First-principles data

We ran r2SCAN on the Ge dangling bond backed by Ge_2O, with added OH, in the interface region of Al₂O₃ on a Ge(001) substrate (interface 2 (lower Ge(001) face in contact with Al₂O₃), 0.2 Å into the Ge) (remark: one site in one model; the site was built around H, so may be tight; a lower structure may be missing; the passivant also bonds to other atoms; not checked against measurements) and found that its ΔE_rxn for passivation against O₂ and H₂ molecules at a mid-gap E_F of Ge (negative exothermic) is -2.81 eV and its passivation energy with H₂O, releasing 1/2 H₂ (negative if exothermic, Fermi level at Ge midgap) is -0.33 eV.
When an O atom (neighbours Ga at 1.80 Å (which has 4 O), Ga at 1.82 Å (5 O), Zn at 2.09 Å (5 O); 3.04 Å from the defect) at an O vacancy (charge +2; the missing O was bonded to 3 Ga; nearest metals Ga at 2.6 Å, Ga at 2.7 Å, Ga at 2.8 Å, Ga at 3.0 Å and Ga at 3.4 Å) in non-crystalline Ga-Zn oxide of metal composition Ga:Zn = 5:1 (1 eV broadening, energies calibrated against the measured ZnO peak) is calculated with r2SCAN with a full core hole (remark: not checked against measurements; a learned potential made the glass), the oxygen K-edge photoabsorption cross section at peak 1 of 2 is 1.06 Mb and the X-ray absorption cross-section σ at the 2nd of 2 O K-edge peaks is 0.84 Mb.
When the homogeneous gas-phase protolytic reaction between RhF₅I and HI producing RhF₄I₂ and HF is calculated with r2SCAN-D4//ωB97X-D3(BJ) (remark: the same calculation in ωB97M-V missed its lab check on transition metals' reaction enthalpies; spin-contaminated; a ground state's spin is unsure; a species has a lower, rearranged form), the ΔH of reaction at 298 K is -147.6 kJ/mol.
We ran PBEsol on r2SCAN geometries on Ru-site Au in amorphous Ru₇₀Ta₃₀ (unweighted average over sites) (remark: not checked against measurements; a learned potential made the glass) and found that its ΔE_sub, reference: bulk Au, bulk Ru is 0.68 eV.